r2SCAN+rVV10, for the best-conducting or the mean polarisation run on Bi3 Cu1 Mg2 Pd3 [P3m1] finished: lowest plasmon energy (best-conducting or mean polarization) = 13.76 eV
r2SCAN+rVV10 run on Hg3 Rb2 S4 [Ibam] finished: net spin moment = 0.0 μB/atom
r2SCAN+D4 run on Cl1 Nb1 Se1 [R3m] finished: atomic volume = 22 Å³ per atom
PBEsol, at 300 K with vibrations run on Nb1 O6 Sr2 Ti1 [I4/m] finished: PBEsol volume at room temperature including vibrational effects = 12.49 Å³ per atom
r2SCAN+rVV10 run on Ga2 I4 Sn1 [C2/m] finished: density ρ = 5.07 g/cc, E_coh per atom = 2.58 eV per atom
r2SCAN run on As3 Li1 Si2 [Cmc21] finished: atomic volume = 22 Å³ per atom
PBEsol run on Na2S [P63mc] finished: net spin moment = 0.0 μB/atom
r2SCAN run on uranyl sulfate (UO2(SO4)) [P42/m] finished: low-frequency dielectric constant = 6
r2SCAN run on Cu1 H4 Pd3 [Pm-3m] finished: density ρ = 9.68 g/cc, formation energy with respect to competing phases = 74 meV/atom, E_coh per atom = 3.21 eV per atom, total density of states (TDOS) at EF = 0.23 per eV per atom
r2SCAN run on RbIn2Ga2P2 [Immm] finished: frequency shift per unit pressure of the highest Gamma-point phonon = 13.38 cm⁻¹ per GPa, mode Grüneisen parameter γi for the highest zone-centre optical mode = 1.61, pressure derivative of the highest Raman-active phonon frequency = 13.38 cm⁻¹ per GPa, lowest mode Grüneisen parameter among Γ-point phonons above 50 cm⁻¹ = 0.43, bulk modulus under hydrostatic pressure = 43 GPa
HSE06 run on Be3 Te4 Zn1 [P-43m] finished: net spin moment = 0.0 μB/atom
a calculation of effective masses (r2SCAN on LDA's structure, without spin-orbit coupling) run on Cd2 Se3 Sn1 [R3m] finished: lowest hole effective mass in any crystal direction = 0.62 m₀, hole effective mass in the heaviest direction = 0.68 m₀, density of states effective mass of holes mdh = 3.17 m₀, separation ΔE between the top valence band and the next lower band at the hole band edge = 1.40 eV, minimum energy spacing between the highest and second-highest valence bands near the band edge = 1.02 eV, heavier-carrier mean m* = 0.64 m₀
r2SCAN, from the optical spectrum run on Nb1 S4 Si1 [P-3m1] finished: intraband plasma frequency = 3.07 eV
r2SCAN+rVV10 run on LiSrN [P4/nmm] finished: low-frequency dielectric constant = 32
r2SCAN+rVV10 run on KSn2F5 [P-1] finished: atomic volume = 18 Å³ per atom
r2SCAN run on Li1 Na1 Nb2 O6 [R3] finished: hydrostatic piezoelectric strain constant = 11.8 pC/N, minimum principal piezoelectric strain coefficient for a field along the polar axis = 0.0 pC/N, maximum shear piezoelectric coefficient = 133.0 pC/N, max. thickness-shear k² = 62.4 %